## alpha-quartz SiO2 (P3221), As on Si's site next to As on Si's site
hybrid DFT (HSE06) results
remark: the host may rearrange around As_Si–As_Si(0); the host may rearrange around As_Si–As_Si(-2)
ε(0/2-) − E$_{v}$: 5.13 eV
E$_{c}$ − ε(0/2-): 2.66 eV

## ZrPt (Pm-3m), (110) surface, ending in ZrPt over ZrPt
DFT (r2SCAN) results
work function Φ: 3.70 eV